First-principles data

Na8As2S (C2/m); DFT-r2SCAN; magnitude of e²qQ/h at the S site 1.76 MHz; highest S NQR frequency 0.997 MHz
PtTaTi2 (P4_2/mmc); DFT-r2SCAN; magnitude of e²qQ/h at the Ta site 1447 MHz; highest Ta NQR frequency 310 MHz
CrCu2O4 (I4_1/amd); r²SCAN+U; magnitude of e²qQ/h at the Cr site 4.94 MHz; highest Cr NQR frequency 2.47 MHz; electric field gradient Vzz at O 5.79 ×10²¹ V/m²; asymmetry parameter η of the O EFG tensor 0.89; magnitude of e²qQ/h at the O site 3.58 MHz; highest O NQR frequency 0.964 MHz
NaAlSeS (I212121); DFT-r2SCAN; magnitude of e²qQ/h at the Al site 3.74 MHz; highest Al NQR frequency 1.01 MHz; electric field gradient Vzz at Se 13.4 ×10²¹ V/m²; asymmetry parameter η of the Se EFG tensor 0.67; electric field gradient Vzz at S 6.84 ×10²¹ V/m²; asymmetry parameter η of the S EFG tensor 0.89
C14H11Cl2NO (P-1); r²SCAN+rVV10; magnitude of e²qQ/h at the N site 5.12 MHz; highest N NQR frequency 4.11 MHz
Zn6TaTi2 (P6/mmm); DFT-r2SCAN; magnitude of e²qQ/h at the Ta site 3704 MHz; highest Ta NQR frequency 794 MHz; electric field gradient Vzz at Zn 4.31 ×10²¹ V/m²; asymmetry parameter η of the Zn EFG tensor 0.46; magnitude of e²qQ/h at the Zn site 12.7 MHz; highest Zn NQR frequency 3.67 MHz
Sr6N3Br2Cl (P-3m1); DFT-r2SCAN; magnitude of e²qQ/h at the Cl site 2.95 MHz; highest Cl NQR frequency 1.47 MHz
MnEuKO3 (Cmcm); r²SCAN+U; magnitude of e²qQ/h at the Mn site 54.6 MHz; highest Mn NQR frequency 15.2 MHz
Al2ZnCu4Mg (P4/mmm); DFT-r2SCAN; magnitude of e²qQ/h at the Cu site 1.64 MHz; highest Cu NQR frequency 0.887 MHz; electric field gradient Vzz at Zn 0.77 ×10²¹ V/m²; asymmetry parameter η of the Zn EFG tensor 0.00; magnitude of e²qQ/h at the Zn site 2.26 MHz; highest Zn NQR frequency 0.679 MHz
SnPd2Ba2 (Fdd2); DFT-r2SCAN; magnitude of e²qQ/h at the Pd site 204 MHz; highest Pd NQR frequency 57.4 MHz; electric field gradient Vzz at Sn -5.39 ×10²¹ V/m²; asymmetry parameter η of the Sn EFG tensor 0.23
CuNi4La2B4 (C2/m); DFT-r2SCAN; magnitude of e²qQ/h at the Ni site 11.0 MHz; highest Ni NQR frequency 5.51 MHz; electric field gradient Vzz at Cu -6.21 ×10²¹ V/m²; asymmetry parameter η of the Cu EFG tensor 0.63; magnitude of e²qQ/h at the Cu site 33.0 MHz; highest Cu NQR frequency 17.6 MHz
Ba5Ru2O9Br2 (P63/mmc); DFT-r2SCAN; magnitude of e²qQ/h at the Br site 0.298 MHz; highest Br NQR frequency 0.151 MHz
TiCuIn (P63/mmc); DFT-r2SCAN; magnitude of e²qQ/h at the Cu site 7.26 MHz; highest Cu NQR frequency 3.64 MHz; electric field gradient Vzz at In 13.5 ×10²¹ V/m²; asymmetry parameter η of the In EFG tensor 0.01; magnitude of e²qQ/h at the In site 252 MHz; highest In NQR frequency 42.0 MHz
TaCuBi2O6 (P2_1/c); DFT-r2SCAN; magnitude of e²qQ/h at the Cu site 63.4 MHz; highest Cu NQR frequency 32.4 MHz; electric field gradient Vzz at Ta 10.6 ×10²¹ V/m²; asymmetry parameter η of the Ta EFG tensor 0.91; magnitude of e²qQ/h at the Ta site 816 MHz; highest Ta NQR frequency 159 MHz
PuCa2NaO6 (P2_1/c); r²SCAN+U; magnitude of e²qQ/h at the Ca site 3.07 MHz; highest Ca NQR frequency 0.622 MHz
(C6H8N2)(C6I2F4) (P-1); r²SCAN+rVV10; magnitude of e²qQ/h at the I site 2159 MHz; highest I NQR frequency 647 MHz